DFT results

Crystal, System, Theory, Remark, On-site force constant of Co (softest direction) [eV/Å²], On-site force constant of Co (intermediate direction) [eV/Å²], On-site force constant of Co (stiffest direction) [eV/Å²]
wurtzite gallium(III) nitride, "substitutional Co impurity at the Ga site, charge +2", PBEsol, "from a small supercell, whose images affect the defect strongly", 22.9, 23.2, 23.2